Computed values

At the PBEsol on HSE06 geometries level, a defect pair of the fluorine interstitial and sulfur on the carbon site in 4H-silicon carbide [P6$_{3}$mc] (4H polytype, charge 0, spin 1/2, on the hexagonal site of C, about Cs symmetry, nucleus: Si with 3 C at 1.84 to 1.85 Å and 1 S at 2.16 Å, with the most spin) (remark: probably depends on the cell's size; a mean over unlike nuclei or directions; the isotropic part lacks core polarization) shows an isotropic HFCC of ²⁹Si of -30.6 MHz and a b(²⁹Si) (A∥ = a + 2b) of -16.0 MHz.